Formula	Case	Method	Remark	Result
HF/H₃O⁺-mediated cleavage of the Sn–N bond in aqueous solution (oxidised tin nitride surface modelled as a SnF₃-NHSn(OH)₃ cluster)	pathway with the new ligand coordinating to the metal first, 3 additional explicit waters, preformed etchant complex at 1 mol/L	LC-ωPBE-D3(BJ)/SMD//B3LYP-D4	this method missed its lab check; the metal has fewer neighbors than in many solids, so may react far more easily than its film; the metal may hold too few waters; ωB97M-V's barriers on metals are below measured ones; forms with a further bridge, which can be much lower, were left out	largest free energy barrier at 25 °C measured from the reactants or any preceding minimum 97.7 kJ/mol; base-10 logarithm of the per-bond Eyring rate in s⁻¹ at 25 °C and a pre-associated etchant concentration of 1 mol L⁻¹ -4.3
Au at the Σ13 (431)[1̄11] symmetric tilt grain boundary in bcc Mo	1 solute atom per 1.01 nm²	r2SCAN	this method missed its lab check	lowest segregation energy, referenced to a substitutional site in bulk Mo (negative values favour segregation) -0.80 eV
a-InGaO (In:Ga = 2:1)	O atom (bonded to 1 In and 2 Ga; to 2 In and 2 Ga without the defect; 3.68 Å from the defect) at an O vacancy holding two H (charge +2; as one H on metal and a hydroxyl; the missing O was bonded to 1 In and 2 Ga; nearest metals Ga at 1.8 Å, Ga at 2.0 Å, In at 2.6 Å, In at 3.3 Å and In at 3.3 Å)	r2SCAN	such values missed their lab check; a learned potential made the glass; includes a lasting rearrangement of the glass	C_Q(¹⁷O) -3.32 MHz; quadrupole asymmetry parameter η 0.84
gas-phase ligand exchange NiH(tmeda)Cl + SiH4 → NiH2(tmeda) + SiH3Cl	tmeda: tetramethylethylenediamine	PBE0-D3(BJ)//ωB97X-D3(BJ)	not checked against measurements; a ground state's spin is unsure	activation enthalpy at 298 K relative to the separated reactants on the singlet surface 73.1 kJ/mol
non-crystalline In–Ga–Zn oxide with [In]:[Ga]:[Zn] = 2:3:1	random O atom, non-defective	LAK with a full core hole on r2SCAN geometries	such values missed their lab check; a learned potential made the glass	4-site mean of the normalised first moment M_1/M_0 of the O K-edge XAS for absorbers bonded to 1 In, 2 Ga and 1 Zn (528–548 eV integration window, 1 eV broadening, calibrated against the measured ZnO peak) 538.47 eV; 3-site mean of the normalised first moment M_1/M_0 of the O K-edge XAS for absorbers bonded to 1 In, 1 Ga and 1 Zn (528–548 eV integration window, 1 eV broadening, calibrated against the measured ZnO peak) 538.39 eV
C dangling-bond defect with three C back-bonds near the SiO₂/diamond(111) interface	0.9 Å into the diamond from interface 2	TASK	one site in one model; the same calculation in HSE06 failed its lab check on Si and SiC	transition level above valence band of diamond (0/-1) 2.40 eV
V_C near the SiO₂/4H-SiC(11̄00) interface	4H-SiC side of interface 2, depth 1.2 Å, site with 4 Si neighbors	HSE06	one site in one model; a metastable level; this method missed its lab check	ε(+1/0) − E_VBM, 4H-SiC 1.29 eV; E_C − ε(+1/0) of 4H-SiC 1.84 eV; (+1/0) charge transition level above the VBM of amorphous SiO₂ 3.79 eV; E_CBM(a-SiO₂) − ε(+1/0) 3.69 eV; ε(0/-1) − E_VBM, 4H-SiC 2.95 eV; E_C − ε(0/-1) of 4H-SiC 0.19 eV
amorphous Ga-Zn oxide (Ga:Zn = 1:5)	Zn atom (bonded to 4 O; 3.71 Å from the defect) at interstitial H (charge +1; as a hydroxyl; nearest metals Ga at 2.4 Å, Zn at 2.4 Å, Zn at 2.5 Å, Ga at 2.6 Å and Zn at 2.7 Å)	HSE06 on r2SCAN geometries	such values missed their lab check; a learned potential made the glass; the sign means little, as η is near 1	C_Q (e²qQ/h) of ⁶⁷Zn -16.5 MHz
near-interface V_O, amorphous SiO₂ on 1L MoS₂	8.0 Å into the amorphous SiO2 from interface 1, total charge 0, reaction: Si-Si + H2 → Si-H + H-Si	RPBE + transition-state theory with a kT/h prefactor	one path at one site in one model; may include a change elsewhere in the stack; not checked against measurements	common logarithm of the forward rate coefficient in s⁻¹, with zero-point correction, at 125 °C -11.1; common logarithm of the forward rate coefficient in s⁻¹, with zero-point correction, at 400 °C -1.0; common logarithm of the zero-point-corrected back-reaction rate in s⁻¹ at 125 °C -25.1; common logarithm of the zero-point-corrected back-reaction rate in s⁻¹ at 400 °C -9.4
the gas-phase protolysis Rh(CH3O)F5 + CH3OH → Rh(CH3O)2F4 + HF	-	ωB97X-D3(BJ)	-	length of the hydrogen–oxygen bond that reacts in the second reactant 0.96 angstrom; MBO of the reacting H–O bond in reactant 2 0.98
splitting of surface-bound CH₃OH into surface-bound CH₂OH and one hydrogen adatom on ruthenium (0001) precovered with methylcyclopentadienyl at an areal density of 1.9 nm⁻²	cell cross-section 1.59 nm^2	rev-vdW-DF2	-	length of the breaking C-H bond in the transition state 1.46 angstrom; imaginary frequency of the transition state (magnitude, rigid slab) 943 cm⁻¹; net Bader charge of the adsorbate at the transition state -0.20 e; ZPE difference between transition state and initial state -0.16 eV
Al grain boundary diffusion along the Σ9 (221)[11̄0] symmetric tilt boundary in fcc Ir	-	PBEsol	the same calculation in r2SCAN missed its lab check	activation energy for diffusion along [11̄0] (including any defect formation energy) 2.29 eV; activation energy for diffusion along [114̄] (including any defect formation energy) 3.13 eV; activation energy difference relative to bulk diffusion, along the easiest direction -2.16 eV; segregation-corrected activation energy difference, Q_gb + E_seg − Q_bulk (easiest direction) -2.29 eV